DFT results

- Ga₃N₆Ti₈ (space group P-6m2, #187): r²SCAN magnetic moment 0.00 μB/atom
- MgNiGa2 (space group Cmcm), (130) surface, no spin: r2SCAN+rVV10 work function 4.17 eV